DFT (PBEsol) predicts that the (100) surface plane of beta-GeTe (12.0 Å thick) has an E_vac − E_CBM of 3.78 eV. In the lab, GeTe (R3m) shows an electron affinity of 4.2 eV (2e+20 carriers per cm³, from Al-Al2O3-GeTe junction, tunnelling).
HSE06 hybrid DFT predicts that the (001) surface plane of NaCl-type LuN (14.3 Å thick) has an E_vac − E_CBM of 2.67 eV.
DFT (PBEsol) gives the (11-20) surface plane of AlIn2As3 (P3m1, no. 156) (8.4 Å thick) an E_vac − E_CBM of 3.99 eV.
DFT (PBEsol) predicts that the (11-20) surface of Ga2AlAs3 (P3m1) (4.1 Å film) has an E_vac − E_CBM of 3.72 eV.
HSE06@PBE predicts that a (11-20) thin film of ordered Cd0.5Zn0.5S (~8 Å thick, indexed on the ordered crystal's axes, outermost S replaced by Te) has an E_vac − E_CBM of 3.34 eV.
HSE06@PBE predicts that the (100) surface plane of AlIn2Sb3 (I-4m2, no. 119) (9.2 Å thick) has an E_vac − E_CBM of 3.60 eV.
HSE06 hybrid DFT gives a 2D sheet of Janus SnSSe (layer count 1) (remark: doubtful) an E_vac − E_CBM of 5.19 eV.
HSEsol predicts that the (010) surface of SnSi2Ge3 (Imm2) (12.1 Å film, hydrogen-capped) has an E_vac − E_CBM of 3.45 eV.
DFT (PBEsol) predicts that the (11-20) surface plane of ZnGaScO4 (R3m, no. 160) (6.5 Å thick) has an E_vac − E_CBM of 3.50 eV.
HSE06@PBE gives the (010) surface plane of SnGe2SeTe2 (Cm, no. 8) (8.5 Å thick) an E_vac − E_CBM of 3.75 eV.
HSE03 gives a 2D sheet of GeAsSe an E_vac − E_CBM of 3.50 eV.
DFT (PBE) predicts that a (001) film of Sc2AlN3 (about 13 Å thick, with In for the outermost Sc) has an E_vac − E_CBM of 2.93 eV.
HSE06@PBE gives a (10-10) thin film of ZnS (ca. 13 Å thick, outermost sulfur exchanged for oxygen) an E_vac − E_CBM of 3.71 eV.
HSE06@PBE predicts that the (11-20) surface plane of wurtzite ZnTe (8.6 Å thick) has an E_vac − E_CBM of 2.85 eV. Experimentally, ZnTe (F-43m) has an electron affinity of 3.5 eV (300 K).
DFT (PBE) predicts that the (0001) surface plane of In2O3 (P3121, no. 152) (7.4 Å thick) has an E_vac − E_CBM of 5.96 eV. Experiment gives In2O3 (Ia-3) an electron affinity of 4.5 eV.
DFT-LDA predicts that the (010) surface plane of ordered Ge0.25Si0.75 (Pmc21, no. 26) (6.7 Å thick hydrogen-passivated film) has an E_vac − E_CBM of 3.73 eV.
HSE06@PBE predicts that the (110) surface of Na2LiGaAs2 (Cmce) (4.6 Å film) has an E_vac − E_CBM of 2.78 eV.
LAK gives the (010) surface plane of ordered Sc0.8Al0.2N (Immm, no. 71) (6.7 Å thick) an E_vac − E_CBM of 2.81 eV.
HSE06@PBE gives the (10-10) surface plane of Ga5InAs6 (P31m, no. 157) (6.1 Å thick) an E_vac − E_CBM of 4.22 eV.
PBE0@PBE predicts that the (11-20) surface of CdZrCSe (P3m1) (6.0 Å film) has an E_vac − E_CBM of 1.81 eV.
DFT (PBE) gives a 2D sheet of MoSTe (remark: doubtful) an E_vac − E_CBM of 3.98 eV.
HSE06 hybrid DFT predicts that the (110) surface plane of ThSiO4 (I41/amd, no. 141) (5.0 Å thick) has an E_vac − E_CBM of 2.53 eV.
r2SCAN+rVV10 gives a 2D sheet of Bi4SSeTe4 (C2/m, no. 12) (layer count 1) an E_vac − E_CBM of 4.43 eV.
r2SCAN meta-GGA predicts that the (010) surface of Al2PAs (Cm) (4.0 Å film) has an E_vac − E_CBM of 3.66 eV.
HSE06@PBE predicts that the (100) surface plane of PbCsBr3 (I4/mcm, no. 140) (4.2 Å thick) has an E_vac − E_CBM of 3.73 eV.
r2SCAN meta-GGA gives the (10-10) surface plane of wurtzite CuCl (P63mc, no. 186) (9.9 Å thick) (remark: doubtful: the cells may differ in a second way, such as a distortion that only some of them made, so their differences needn't come from the stated change) an E_vac − E_CBM of 3.99 eV.
HSE06@PBE gives the (100) surface plane of ZrO2 (P42/nmc, no. 137) (5.4 Å thick) an E_vac − E_CBM of 1.47 eV. When ZrO2 (phase not stated) is measured, the electron affinity is 2.07 eV.
DFT (PBEsol) predicts that the (100) surface plane of matlockite-type SrFBr (P4/nmm, no. 129) (4.2 Å thick) has an E_vac − E_CBM of 2.25 eV.
r2SCAN meta-GGA predicts that a 2D sheet of Bi2Te2Se (R3m, no. 160) (2-layer stack) (remark: doubtful) has an E_vac − E_CBM of 4.15 eV.
PBE+D3(BJ) gives a 2D sheet of ordered SnS1.25Se0.75 (Cm, no. 8) (2-layer stack) (remark: doubtful) an E_vac − E_CBM of 5.18 eV.
RPBE gives the (010) surface plane of ordered Hf0.5Ti0.5O2 (P21212, no. 18) (7.6 Å thick) an E_vac − E_CBM of 3.77 eV.
HSE06@PBE gives a (0001) film of Ga2O3 (about 9 Å thick) an E_vac − E_CBM of 3.61 eV.